wurtzite InN [No. 186], Mo interstitial (Mo_i) / HSE06 hybrid DFT (remark: this charge state isn't settled) / dNN(Mo–N) at q = +5: 1.89 Å
an isolated pair of neutral Cl and Ba atoms, lowest electronic state found, spin-unrestricted / scalar-relativistic r2SCAN / ⟨S^2⟩ at 1.2 Å separation: 3.76 / ⟨S^2⟩ at 1.3 Å separation: 3.76 / ⟨S^2⟩ at 1.4 Å separation: 0.87 / ⟨S^2⟩ at 1.5 Å separation: 0.76 / ⟨S^2⟩ at 1.6 Å separation: 0.75 / ⟨S^2⟩ at 1.8 Å separation: 0.75
a-InGaZnO4 (low density, 5.53 g/cc), Zn atom (bonded to 4 O; 3.59 Å from the defect) at an O vacancy (charge 0; the missing O was bonded to 3 In and 1 Zn; nearest metals In at 1.7 Å, Zn at 2.0 Å, In at 2.5 Å, In at 2.9 Å and In at 2.9 Å) / HSE06 on r2SCAN geometries (remark: such values missed their lab check; a learned potential made the glass; the sign means little, as η is near 1) / ⁶⁷Zn quadrupolar coupling constant C_Q: -21.3 MHz
zinc- and germanium-codoped wurtzite AlN, with 4.17% and 4.17% of cation sites occupied, respectively, relaxed lattice parameters and positions (zero stress), one Al44Zn2Ge2N48 SQS, no configurational averaging / r2SCAN meta-GGA (remark: not checked against measurements) / a-axis lattice constant: 3.113 Å / c-axis lattice constant: 5.000 Å
breaking of the silicon-silicon bond in Si(SiH3)2(OH)-SiH3 (a molecular model of silicon) by liquid water, +6 explicit H2O, pure H2O, associative / LC-ωPBE-D3(BJ)/SMD//B3LYP-D4 (remark: this method missed its lab check) / relative Gibbs energy of the pre-reactive complex (25 °C, separated reactants as zero): 15.6 kJ mol⁻¹ / Gibbs activation energy ΔG‡ of TS1 measured from the separate reactants (2 H transfers with formation of the Si-O bond, 25 °C): 102.6 kJ mol⁻¹ / ΔG for forming the first intermediate, an adduct, from the separate reactants at 25 °C: 95.0 kJ mol⁻¹ / ΔG(TS2) vs. separated reactants (Si-Si breaks, H transfer, 25 °C): 104.3 kJ mol⁻¹ / ΔG(separated reactants → Int2) at 25 °C, with the bond cleaved and a new substituent on the central atom: 97.5 kJ mol⁻¹ / G(product complex) − G(separated reactants) at 25 °C: -62.0 kJ mol⁻¹
fluorinated (-111) surface of monoclinic HfO2 with 18.3 F atoms per nm², ligand transfer F* + BCl3 → Cl* + BFCl2, which hands Cl to a top Hf atom (originally bonded to 5 F and 3 O; already with 1 Cl in place of as many F), 1.31 nm² supercell / rev-vdW-DF2//r2SCAN+rVV10 (remark: not checked against measurements; the starting surface has a lower form; the surface is metastable, as it has a lower form) / binding energy of the reactant on the surface before reaction (negative if bound): -0.32 eV
Gd-substituted wurtzite Ga0.75Sc0.25N (12.5% cation-site substitution), zero stress, single Ga30Sc12Gd6N48 SQS, homogeneous polarization switching via the nonpolar h-BN-like phase / r2SCAN+rVV10 / spontaneous polarization Ps (half the switched charge along c): 107.7 μC/cm2 / mean anion–cation relative displacement: 1.133 Å / effective charge per anion over the polarisation reversal path: -3.03 e
amorphous Ga2O3 (a-Ga2O3), O vacancy holding one H (charge 0; as H on metal; the missing O was bonded to 3 Ga; nearest metals Ga at 1.8 Å, Ga at 1.9 Å, Ga at 2.1 Å, Ga at 3.1 Å and Ga at 3.3 Å) / r2SCAN meta-GGA (remark: not checked against measurements; a learned potential made the glass; this form is never the stable one in HSE06) / rms EPR linewidth ΔB_rms (whole pattern, In, Ga and H hyperfine structure): 105.6 mT / overall ESR hyperfine broadening from In, Ga and H nuclei (standard deviation σ, single dominant nucleus excluded): 47.9 mT / spin participation number divided by the number of atoms in the cell (N ≈ 180): 0.042
two-atom system of uncharged V and Rh in free space, zero of energy at infinitely separated atoms, lowest electronic state obtained / scalar-relativistic r2SCAN (remark: not checked against measurements; r2SCAN's free V atom has a configuration that isn't the lowest in CCSD(T)) / interaction energy at a separation of 0.9 Å: 173.6 eV / interaction energy at a separation of 1 Å: 102.8 eV / interaction energy at a separation of 1.1 Å: 60.31 eV / interaction energy at a separation of 1.2 Å: 34.33 eV / interaction energy at a separation of 1.3 Å: 18.23 eV / interaction energy at a separation of 1.4 Å: 8.501 eV
Si-Cl bond cleavage in Si(SiH3)3-Cl (cluster model of halogen-etched Si) by aqueous OH⁻, microsolvated by 3 additional H2O, c(etchant) = 1 mol/L, direct path without an adduct / r2SCAN-D4/SMD//B3LYP-D4 (remark: this method missed its lab check; the change with temperature is unreliable; rough, as its top isn't a saddle) / common logarithm of the transition-state theory (TST) rate per bond per second in 1 molar etchant at 80 °C: 5.1
CH3CH2OH* dissociation to CH3CH2O* and H* on the Ru(0001) surface at a Cp precoverage of 1.9 nm⁻², supercell area of 1.59 nm² / harmonic transition-state theory on r2SCAN+rVV10//rev-vdW-DF2 (remark: the same calculation in rev-vdW-DF2 missed its lab check on clean surfaces' barriers) / log10 of the forward rate constant in s⁻¹ at 200 °C: 9.1 / log10 of the forward rate constant in s⁻¹ at 300 °C: 9.8 / log10 of the forward rate constant in s⁻¹ at 400 °C: 10.3 / log10(k_rev/s⁻¹) at 300 °C, per site at unit coverages: 2.6
e + ZrCl4(PH3) → PH3 + ZrCl4+ + 2e (dissociative ionization, gas phase) / B2GP-PLYP-D3(BJ)//ωB97X-D3(BJ) (remark: not checked against measurements) / 0 K thermochemical threshold energy: 11.81 eV